DFT results

[PBEsol] monoclinic Si₅Ge₂Sn₃ [Cm, monoclinic], +3% biaxial strain in the (001) plane, other dimensions held (remark: doubtful: the k-mesh, or the interpolation on it, may be too coarse): D(E) averaged from about 0.2 eV below to about 0.2 eV above EF = 0.076 states/eV per atom
[PBE] AlB2-type TiB2 [P6/mmm], at 8 GPa: D(E) averaged from about 0.2 eV below to about 0.2 eV above EF = 0.127 states/eV per atom
[LDA (VWN)] Zr4HfC2N3 [I4/mmm]: D(E) averaged from about 0.2 eV below to about 0.2 eV above EF = 0.268 states/eV per atom
[PBE] TaWSe4, sheet, +4.8% uniaxial strain along a shortest lattice vector, other dimensions held: D(E) averaged from about 0.2 eV below to about 0.2 eV above EF = 0.474 states/eV per atom, strain energy = 22.51 meV per atom, uniaxial membrane stress (negative in compression) = 4.348 N/m
[r2SCAN] Ru3Co3Al2 [P-6m2]: D(E) averaged from about 0.2 eV below to about 0.2 eV above EF = 1.167 states/eV per atom, degree of spin polarisation around EF = -27.54 %, largest on-site spin moment = 1.683 μ_B
[PBE+D4+SOC] cubic Se [Pm3̄m, cubic]: D(E) averaged from about 0.2 eV below to about 0.2 eV above EF = 0.479 states/eV per atom, mean Fermi velocity ⟨vF⟩ = 15.78 10⁵ m/s
[vdW-DF] Pt2Pd3RuSi3 [Pm], -2.25% uniaxial strain along [100], other dimensions held: D(E) averaged from about 0.2 eV below to about 0.2 eV above EF = 0.391 states/eV per atom
[PBE] YScB2N4 [P2/m]: D(E) averaged from about 0.2 eV below to about 0.2 eV above EF = 0.079 states/eV per atom
[rev-vdW-DF2] tetragonal SrPdCdGa₂ [P4/nmm, tetragonal] (remark: doubtful: the k-mesh, or the interpolation on it, may be too coarse): D(E) averaged from about 0.2 eV below to about 0.2 eV above EF = 0.496 states/eV per atom
[PBE] Sr2TiRuO6 [P4/mmm]: D(E) averaged from about 0.2 eV below to about 0.2 eV above EF = 0.349 states/eV per atom, degree of spin polarisation around EF = 21.80 %, largest on-site spin moment = 0.375 μ_B
[PBEsol] hexagonal Au₂Si [P6₃/mmc, hexagonal]: D(E) averaged from about 0.2 eV below to about 0.2 eV above EF = 0.285 states/eV per atom
[r2SCAN] hexagonal LiMg₂ [P6₃/mmc, hexagonal], +1% uniaxial strain along [0001] (remark: doubtful): D(E) averaged from about 0.2 eV below to about 0.2 eV above EF = 0.364 states/eV per atom
[AM05] orthorhombic In₃AlNSb₃ [Pmm2, orthorhombic], +0.5% biaxial strain in the (001) plane: D(E) averaged from about 0.2 eV below to about 0.2 eV above EF = 0.202 states/eV per atom
[LDA] Cu, +2.4% uniaxial strain along [111]: D(E) averaged from about 0.2 eV below to about 0.2 eV above EF = 0.287 states/eV per atom, mean Fermi velocity ⟨vF⟩ = 11.18 10⁵ m/s, strain energy = 3.861 meV per atom, axial stress under uniaxial loading (tensile positive) = 5.275 GPa
[PBE+D3(BJ)] monoclinic PtSSe [C2/m, monoclinic], +1.5% biaxial strain in the (010) plane (remark: doubtful): D(E) averaged from about 0.2 eV below to about 0.2 eV above EF = 0.133 states/eV per atom
[rSCAN] tetragonal YNi₂B₂C [I4/mmm, tetragonal]: D(E) averaged from about 0.2 eV below to about 0.2 eV above EF = 0.444 states/eV per atom
[LDA] tetragonal RuCoNi [I4mm, tetragonal]: D(E) averaged from about 0.2 eV below to about 0.2 eV above EF = 1.608 states/eV per atom, mean Fermi velocity ⟨vF⟩ = 2.678 10⁵ m/s, largest on-site spin moment = 0.002 μ_B
[SCAN] monoclinic BaSb₂ [P2₁/m, monoclinic], +1.5% biaxial strain in the (001) plane: D(E) averaged from about 0.2 eV below to about 0.2 eV above EF = 0.131 states/eV per atom
[PBEsol] tetragonal SrNbO₃ [I4/mcm, tetragonal]: D(E) averaged from about 0.2 eV below to about 0.2 eV above EF = 0.239 states/eV per atom
[RPBE] tetragonal BaFe₂As₂: D(E) averaged from about 0.2 eV below to about 0.2 eV above EF = 0.935 states/eV per atom, largest on-site spin moment = 2.063 μ_B [lab value: ordered moment 0.87 μB (for Fe)]
[MS2] tetragonal PtPb₃Se₃Te [P4/mmm, tetragonal]: D(E) averaged from about 0.2 eV below to about 0.2 eV above EF = 0.348 states/eV per atom
[r2SCAN+rVV10] tetragonal WGe₂ [I4/mmm, tetragonal]: D(E) averaged from about 0.2 eV below to about 0.2 eV above EF = 0.202 states/eV per atom, mean Fermi velocity ⟨vF⟩ = 4.743 10⁵ m/s
[LDA] hexagonal AuAgSn₂ [P6̄m2, hexagonal]: D(E) averaged from about 0.2 eV below to about 0.2 eV above EF = 0.388 states/eV per atom
[r2SCAN] tetragonal Sn₃Al [P4/mmm, tetragonal], on the lattice of In3Al: D(E) averaged from about 0.2 eV below to about 0.2 eV above EF = 0.538 states/eV per atom
[PBE] tetragonal SrZn₂Ge₂ [I4/mmm, tetragonal]: D(E) averaged from about 0.2 eV below to about 0.2 eV above EF = 0.226 states/eV per atom
[PBE] MgSn2ZnO4 [Pmmm]: D(E) averaged from about 0.2 eV below to about 0.2 eV above EF = 0.273 states/eV per atom
[PBEsol] trigonal NbWS₂Te₂ [P3m1, trigonal], +2.4% uniaxial strain along [1-100], other dimensions held: D(E) averaged from about 0.2 eV below to about 0.2 eV above EF = 0.634 states/eV per atom
[LAK] tetragonal SrAl₂PbO₆ [P4/mmm, tetragonal]: D(E) averaged from about 0.2 eV below to about 0.2 eV above EF = 0.509 states/eV per atom
[PBE+D3(BJ)+SOC] tetragonal LiAu₃ [I4/mmm, tetragonal]: D(E) averaged from about 0.2 eV below to about 0.2 eV above EF = 0.244 states/eV per atom, mean Fermi velocity ⟨vF⟩ = 10.33 10⁵ m/s
[PBEsol] orthorhombic ZrNiSi₂ [Pmn2₁, orthorhombic], +0.5% biaxial strain in the (001) plane: D(E) averaged from about 0.2 eV below to about 0.2 eV above EF = 0.280 states/eV per atom, strain energy = 0.622 meV per atom, average in-plane stress (σxx + σyy)/2 (tensile > 0) = 1.540 GPa
[PBEsol] cubic NiFe [Pm3̄m, cubic]: D(E) averaged from about 0.2 eV below to about 0.2 eV above EF = 1.565 states/eV per atom, degree of spin polarisation around EF = -82.53 %, largest on-site spin moment = 2.683 μ_B, ΔE (vs. P4/mmm phase) = 162.1 meV per atom [lab value: Fe0.5Ni0.5 (alloy, Fm-3m): ordered moment 2.54 μB (single crystal, for Fe, 300 K, disordered, neutron scattering)]
[LDA] TaRu [P4/mmm], -2% biaxial strain in the (001) plane: D(E) averaged from about 0.2 eV below to about 0.2 eV above EF = 0.982 states/eV per atom, mean Fermi velocity ⟨vF⟩ = 5.322 10⁵ m/s, strain energy = 12.12 meV per atom, average in-plane stress (σxx + σyy)/2 (tensile > 0) = -6.345 GPa